formula	symmetry	system	method	remark	result
anti-CdI2-type tantalum hemicarbide	-	(0001) biaxial strain, ε∥ = +2.4%, ε⊥ = 0	PET-MAD-S 1.6 (machine-learned potential)	without LO-TO splitting	highest zone-center phonon 605 cm-1
FePtNi6	Pmm2	-1% biaxial strain in the (001) plane	DFT-PBE	-	density of states within about 0.2 eV of the Fermi level 1.284 states/eV per atom; spin polarisation near the Fermi level -71.92 %; largest spin moment on one atom 2.921 μB; energy relative to the unstrained cell 2.311 meV/atom; mean in-plane stress, positive in tension -3.237 GPa
cubic Ir₃Si	Pm3̄m	at the lattice parameters of Ni₃Si	DFT-r2SCAN	-	density of states within about 0.2 eV of the Fermi level 0.642 states/eV per atom
trigonal Al₂InN₃	P3m1	at the lattice parameters of GaAl₂N₃	GW (G₀W₀@PBE)	-	calculated smallest direct gap 2.666 eV